Computed values

Crystal & Symmetry & Case & Method & Result \\
\hline
RuTaZr & - & slab model of the (110) surface, about 11 Å thick & GAM & density of states within about 0.2 eV of the Fermi level 0.843 states/eV per atom \\
GaPt2Zr2 (100) surface & C2/c & 17.7 Å film & HSE06 hybrid DFT & density of states within about 0.2 eV of the Fermi level 0.589 states/eV per atom \\
AgAuBaGe2 & I-4m2 & - & r2SCAN+SOC & density of states within about 0.2 eV of the Fermi level 0.348 states/eV per atom \\
InPd2Th2 (100) surface & P4/mbm & 15.6 Å film & GGA-PBEsol & density of states within about 0.2 eV of the Fermi level 0.843 states/eV per atom \\
Sn3Sc4Y2O2 (101) surface & I4/mmm & 12.8 Å film & HSE06 hybrid DFT & density of states within about 0.2 eV of the Fermi level 0.369 states/eV per atom \\
ZrScTe (100) surface & P4/nmm & 12.2 Å film & GGA-PBEsol & density of states within about 0.2 eV of the Fermi level 0.852 states/eV per atom \\
InZrSc2 (100) surface & I-4m2 & 8.7 Å film & SCAN+rVV10 & density of states within about 0.2 eV of the Fermi level 1.351 states/eV per atom \\
NbNi4 & Imma & (001) surface, 6.1 Å film & HSE12 & density of states within about 0.2 eV of the Fermi level 0.587 states/eV per atom \\
Cu9Ag & P4/mmm & - & r2SCAN meta-GGA & density of states within about 0.2 eV of the Fermi level 0.285 states/eV per atom \\
Pd3Pt2Y (0001) surface & R-3m & 14.0 Å film & r2SCAN meta-GGA & density of states within about 0.2 eV of the Fermi level 0.713 states/eV per atom \\
Sc2Sb & - & slab model of the (101) surface, about 7 Å thick, with Y for the outermost Sc & v2-sregTM & density of states within about 0.2 eV of the Fermi level 1.625 states/eV per atom \\
SrAu2ZnSn & I-4m2 & (100) surface, 8.8 Å film & r2SCAN+SOC & density of states within about 0.2 eV of the Fermi level 0.408 states/eV per atom \\
CaTaN2 & R-3m & - & DFT-LDA & density of states within about 0.2 eV of the Fermi level 0.337 states/eV per atom; mean Fermi velocity 5.746 10⁵ m/s \\
Pd8SbTe2 & C2/m & (100) surface, 7.1 Å film & GGA-PBEsol & density of states within about 0.2 eV of the Fermi level 0.386 states/eV per atom \\
Y3AsS2 (11-20) surface & P-3m1 & 7.9 Å film & r2SCAN+SOC & density of states within about 0.2 eV of the Fermi level 0.517 states/eV per atom \\
LaPtRhGe2 & - & (100) film, about 8 Å thick (on the ordered crystal's own axes), with Ru for the outermost Pt & r2SCAN meta-GGA & density of states within about 0.2 eV of the Fermi level 0.481 states/eV per atom \\
Al4GaCo5 (110) surface & P4/mmm & 8.0 Å film & DFT-LDA & density of states within about 0.2 eV of the Fermi level 0.758 states/eV per atom \\
WO2 & Fm-3m & - & HSE12s & density of states within about 0.2 eV of the Fermi level 1.477 states/eV per atom; mean Fermi velocity 2.108 10⁵ m/s \\
Zr3O2 & - & slab model of the (10-11) surface, about 12 Å thick, with Hf for the outermost Zr & GGA-PBEsol & density of states within about 0.2 eV of the Fermi level 0.553 states/eV per atom \\
CoSc2SiGe (010) surface & C2/m & 3.9 Å film & r2SCAN+rVV10 & density of states within about 0.2 eV of the Fermi level 0.827 states/eV per atom \\
Zn2AgY3 (110) surface & P4/mmm & 7.5 Å film & GGA-PBEsol & density of states within about 0.2 eV of the Fermi level 1.032 states/eV per atom \\
GaInNAs & Cm & - & rev-vdW-DF2 & density of states within about 0.2 eV of the Fermi level 0.135 states/eV per atom \\
LaPd2Ga2 & P4/nmm & - & WC & density of states within about 0.2 eV of the Fermi level 0.711 states/eV per atom \\
RhMoTaTi (110) surface & F-43m & 8.8 Å film & HSEsol+SOC & density of states within about 0.2 eV of the Fermi level 0.510 states/eV per atom \\
GaMnV (110) surface & I4mm & 12.6 Å film & r2SCAN meta-GGA & density of states within about 0.2 eV of the Fermi level 0.688 states/eV per atom \\
Al2ScSi (100) surface & I-4m2 & 3.9 Å film & GGA-PBEsol & density of states within about 0.2 eV of the Fermi level 0.763 states/eV per atom \\
In3ZnBa (100) surface & I4mm & 4.7 Å film & SCAN+rVV10 & density of states within about 0.2 eV of the Fermi level 0.521 states/eV per atom \\
Co2NbB2 (010) surface & Cmc21 & 19.0 Å film & BLYP & density of states within about 0.2 eV of the Fermi level 0.739 states/eV per atom \\
DyCd2 & P6/mmm & - & r2SCAN meta-GGA & density of states within about 0.2 eV of the Fermi level 2.001 states/eV per atom; mean Fermi velocity 1.761 10⁵ m/s; spin polarisation near the Fermi level -73.29 %; largest spin moment on one atom 4.625 μB \\
Rh2FeGe (100) surface & I4/mmm & 4.0 Å film & HSE06 hybrid DFT & density of states within about 0.2 eV of the Fermi level 0.472 states/eV per atom; spin polarisation near the Fermi level -26.72 %; largest spin moment on one atom 3.604 μB \\
PtTa2Se6 & C2/m & - & HISS & density of states within about 0.2 eV of the Fermi level 0.118 states/eV per atom \\
AuNb (100) surface & Cmme & 7.2 Å film & GGA-PBEsol & density of states within about 0.2 eV of the Fermi level 0.718 states/eV per atom \\